Calculated properties

According to vdW-DF2, EtSH adsorbed on bare CoSi2(111), ending in a Si-Co-Si trilayer (coverage 0.91 × 10¹⁴ cm⁻², molecular state) has a shortest S_ads–Co_surf bond distance of 2.39 angstrom.
At the r2SCAN+rVV10 level, MeSH adsorbed on bare Co(0001) (coverage 1.19 × 10¹⁴ cm⁻², molecular state) (remark: at best metastable, as a reacted form is lower in r2SCAN+rVV10) shows a shortest S_ads–Co_surf bond distance of 2.20 angstrom, a largest-magnitude change in S-H bond length on adsorption (signed) of 0.015 angstrom, a largest-magnitude change in S-C bond length on adsorption (signed) of 0.011 angstrom and a largest-magnitude change in C-H bond length on adsorption (signed) of 0.003 angstrom.